First-principles data

Crystal, Space group, Case, Method, Result
Ir2Pt6BeSi3(100) slab, "F-43m, no. 216", -, r²SCAN, surface formation energy 2.07 J/m2
CaAl2Se4, Cccm, "bands: hse06, direction: fastest, kelvin: 300, field: 100, length: 50", ensemble Monte Carlo (on r2SCAN's valleys corrected by HSE06), electron mobility parallel to the electric field (Monte Carlo) 98 cm²/(V s)